First-principles data

orthorhombic Ru5 Si3 in Pbam, substitutional antimony impurity at the silicon site (8-fold site), 1 in every 12 substituted; MVS; density of states within about 0.4 eV of the Fermi level: 0.760 states/eV per atom